Simulation summary

With B2GP-PLYP-D3(BJ)//ωB97X-D3(BJ), we obtain for the gas-phase ion-pair dissociation e⁻ + AlCl(OH)2 → Al(OH)2⁺ + Cl⁻ + e⁻ (remark: not checked against measurements; a structure keeps a stray imaginary mode) a thermochemical reaction threshold ΔE(0 K) of 8.76 eV.
Calculations on the gas-phase dissociative electron attachment e⁻ + Fe(CO)3(CNMe) → Fe(CO)3 + CNMe⁻ (as loosely held pieces) (CNMe: methyl isocyanide) with r2SCAN-D4//ωB97X-D3(BJ) (remark: not checked against measurements; a ground state's spin is unsure) yield a thermochemical reaction threshold ΔE(0 K) of 1.93 eV.
Calculations on the gas-phase dissociative electron attachment e⁻ + BH2(SiMe3) → BH(SiMe3)⁻ + H with r2SCAN-D4//ωB97X-D3(BJ) (remark: not checked against measurements) yield a thermochemical reaction threshold ΔE(0 K) of 3.05 eV.
Calculations on the gas-phase dissociative ionization e⁻ + Mo(NCMe) → Mo + MeCN⁺ + 2 e⁻ (NCMe: acetonitrile) with r2SCAN-D4//ωB97X-D3(BJ) (remark: not checked against measurements) yield a thermochemical reaction threshold ΔE(0 K) of 12.46 eV.
With ωB97M-V//ωB97X-D3(BJ), we obtain for the gas-phase dissociative electron attachment e⁻ + CoCp(NH3) → Co(NH3)⁻ (as loosely held pieces) + Cp (remark: not checked against measurements) a thermochemical reaction threshold ΔE(0 K) of 3.14 eV.
With B2GP-PLYP-D3(BJ)//ωB97X-D3(BJ), we obtain for the gas-phase dissociative ionization e⁻ + PH2(iPr) → PH(iPr) + H⁺ + 2 e⁻ (remark: not checked against measurements) a thermochemical reaction threshold ΔE(0 K) of 16.91 eV.
With CCSD(T)//ωB97X-D3(BJ), we obtain for the gas-phase dissociative ionization e⁻ + c-Si6H12 → H11Si6⁺ (SMILES [SiH]1[SiH2][SiH2][SiH2][SiH2][SiH2]1) + H + 2 e⁻ (parent molecule: cyclohexasilane) (remark: not checked against measurements) a thermochemical reaction threshold ΔE(0 K) of 10.15 eV.
With B2GP-PLYP-D3(BJ)//ωB97X-D3(BJ), we obtain for the gas-phase dissociative electron attachment e⁻ + InMe(iPr) → In(iPr) + CH3⁻ (remark: not checked against measurements) a thermochemical reaction threshold ΔE(0 K) of 1.10 eV.
Calculations on dissociative electron attachment to gas-phase ZnCl(NSi2H6) yielding Cl⁻ and Zn(NSi2H6) with B2GP-PLYP-D3(BJ)//ωB97X-D3(BJ) (remark: not checked against measurements) yield a thermochemical reaction threshold ΔE(0 K) of 0.95 eV.
With ωB97M-V//ωB97X-D3(BJ), we obtain for the gas-phase dissociative ionization e⁻ + BH2Ph → BHPh⁺ + H + 2 e⁻ (remark: not checked against measurements) a thermochemical reaction threshold ΔE(0 K) of 10.91 eV.
With r2SCAN-D4//ωB97X-D3(BJ), we obtain for the gas-phase dissociative electron attachment e⁻ + RhMe2 → RhMe⁻ + CH3 (remark: not checked against measurements) a thermochemical reaction threshold ΔE(0 K) of 1.42 eV.
Calculations on the gas-phase dissociative ionization e⁻ + WCl5(PMe3) → WCl4(PMe3) + Cl⁺ + 2 e⁻ with PBE0-D3(BJ)//ωB97X-D3(BJ) (remark: not checked against measurements) yield a thermochemical reaction threshold ΔE(0 K) of 15.67 eV.
Calculations on the appearance of Cl⁺ from gaseous SiHClBrI under electron impact (co-products: SiHBrI + 2 e⁻) with B2GP-PLYP-D3(BJ)//ωB97X-D3(BJ) (remark: not checked against measurements) yield a thermochemical reaction threshold ΔE(0 K) of 17.35 eV.
With PBE0-D3(BJ)//ωB97X-D3(BJ), we obtain for the gas-phase dissociative ionization e⁻ + Ru(CO)3(PMe3) → Ru(CO)3 + PMe3⁺ + 2 e⁻ (remark: not checked against measurements) a thermochemical reaction threshold ΔE(0 K) of 9.81 eV.
Calculations on the gas-phase dissociative ionization e⁻ + SiF2(NHtBu) → SiF(NHtBu)⁺ + F + 2 e⁻ with ωB97M-V//ωB97X-D3(BJ) (remark: not checked against measurements) yield a thermochemical reaction threshold ΔE(0 K) of 13.10 eV.
Calculations on SeO(OH)2⁺ formation from gas-phase SeO2(OH)2 (e⁻ + SeO2(OH)2 → SeO(OH)2⁺ + O + 2e⁻) with r2SCAN-D4//ωB97X-D3(BJ) (remark: not checked against measurements) yield a thermochemical reaction threshold ΔE(0 K) of 13.00 eV.
With r2SCAN-D4//ωB97X-D3(BJ), we obtain for the gas-phase dissociative ionization e⁻ + Ti(NH2)(NMe2) → Ti(NH2) + NMe2⁺ + 2 e⁻ (remark: not checked against measurements; a structure keeps a stray imaginary mode; a ground state's spin is unsure; the ion is taken intact, though it has a lower isomer) a thermochemical reaction threshold ΔE(0 K) of 12.10 eV.
With ωB97M-V//ωB97X-D3(BJ), we obtain for the appearance of Cl⁺ from gaseous OsOCl4 under electron impact (co-products: OsOCl3 + 2 e⁻) (remark: not checked against measurements) a thermochemical reaction threshold ΔE(0 K) of 15.22 eV.
Calculations on the gas-phase dissociative ionization e⁻ + SiCpF3 → SiCpF2 + F⁺ + 2 e⁻ with ωB97M-V//ωB97X-D3(BJ) (remark: not checked against measurements) yield a thermochemical reaction threshold ΔE(0 K) of 24.42 eV.
With PBE0-D3(BJ)//ωB97X-D3(BJ), we obtain for the reaction C2HCl3(g) + e⁻ → CCl2⁻(g) + CHCl(g) (parent molecule: trichloroethylene) (remark: not checked against measurements; a ground state's spin is unsure) a thermochemical reaction threshold ΔE(0 K) of 4.33 eV.
With r2SCAN-D4//ωB97X-D3(BJ), we obtain for the electron-induced cleavage of a free Si(OH)3 molecule into neutral Si(OH)2, the OH⁺ fragment ion and 2 outgoing electrons (remark: not checked against measurements) a thermochemical reaction threshold ΔE(0 K) of 16.59 eV.
With r2SCAN-D4//ωB97X-D3(BJ), we obtain for the gas-phase ion-pair dissociation e⁻ + H2Se → SeH⁺ + H⁻ + e⁻ (remark: not checked against measurements) a thermochemical reaction threshold ΔE(0 K) of 12.41 eV.
With ωB97M-V//ωB97X-D3(BJ), we obtain for the gas-phase dissociative electron attachment e⁻ + Ga(MeCp) → Ga + MeCp⁻ (remark: not checked against measurements) a thermochemical reaction threshold ΔE(0 K) of 1.89 eV.
With r2SCAN-D4//ωB97X-D3(BJ), we obtain for the gas-phase ion-pair formation e⁻ + SnF2(NH2) → SnF2⁻ + NH2⁺ + e⁻ (remark: not checked against measurements) a thermochemical reaction threshold ΔE(0 K) of 11.05 eV.
Calculations on neutral loss of NH2 on electron ionization of gaseous Ni(NH2)2 (products: Ni(NH2)⁺ + NH2 + 2 e⁻) with B2GP-PLYP-D3(BJ)//ωB97X-D3(BJ) (remark: not checked against measurements) yield a thermochemical reaction threshold ΔE(0 K) of 10.45 eV.
With CCSD(T)//ωB97X-D3(BJ), we obtain for neutral loss of NH2 on electron ionization of gaseous IrCl2(NH2) (products: IrCl2⁺ + NH2 + 2 e⁻) (remark: not checked against measurements) a thermochemical reaction threshold ΔE(0 K) of 12.70 eV.
With ωB97M-V//ωB97X-D3(BJ), we obtain for the gas-phase dissociative ionization e⁻ + Ni(CO)2(NCMe) → Ni(CO)2⁺ + MeCN + 2 e⁻ (NCMe: acetonitrile) (remark: not checked against measurements; far from the other functionals; the double hybrid and the other functionals disagree) a thermochemical reaction threshold ΔE(0 K) of 8.11 eV.
Calculations on the gas-phase ion-pair formation e⁻ + Ir(EtCp)(cod) → Ir(cod)⁺ + EtCp⁻ + e⁻ (cod: 1,5-cyclooctadiene) with PBE0-D3(BJ)//ωB97X-D3(BJ) (remark: not checked against measurements) yield a thermochemical reaction threshold ΔE(0 K) of 9.14 eV.
With PBE0-D3(BJ)//ωB97X-D3(BJ), we obtain for the gas-phase dissociative electron attachment e⁻ + MoOCl(OtBu) → MoOCl + OtBu⁻ (remark: not checked against measurements) a thermochemical reaction threshold ΔE(0 K) of 2.48 eV.
Calculations on the gas-phase dissociative ionization e⁻ + SeO2Br2 → SeOBr2 + O⁺ + 2 e⁻ with ωB97M-V//ωB97X-D3(BJ) (remark: not checked against measurements) yield a thermochemical reaction threshold ΔE(0 K) of 15.98 eV.
Calculations on the reaction Ge(SiH3)(g) + e⁻ → Ge⁻(g) + SiH3(g) with r2SCAN-D4//ωB97X-D3(BJ) (remark: not checked against measurements) yield a thermochemical reaction threshold ΔE(0 K) of 0.87 eV.
Calculations on the gas-phase dissociative ionization e⁻ + TaF5(OMe2) → TaF4(OMe2)⁺ + F + 2 e⁻ with r2SCAN-D4//ωB97X-D3(BJ) (remark: not checked against measurements) yield a thermochemical reaction threshold ΔE(0 K) of 12.54 eV.